Simulation summary

Within HSE06+D3, orthorhombic As1 Ca1 Li1 (space group Pnma) is found to have a magnetic moment of 0.0 μB/atom. luzonite-type InGa3P4 (space group P-43m) was studied in r2SCAN+rVV10, where its formation energy equals -0.4 eV/atom. Within band alignment (HSE06, as a correction to r2SCAN+rVV10), the rhombohedral Br1 In2 Li1 S3 (01-12) surface (space group R-3m) is found to have a margin for making hydrogen at pH 7 by HSE06 of 0.13 eV, a margin for making oxygen at pH 7 by HSE06 of 1.35 eV and a limiting margin for splitting neutral water by HSE06 at the most stable face of 0.13 eV. N substituting for O in orthorhombic Ba1 K4 O26 Si4 Ta6 (space group Amm2) was studied in the study of a defect (r2SCAN, against HSE06's band edges), where its defect's formation energy in mid-gap, under the growth that favours it equals 2.15 eV.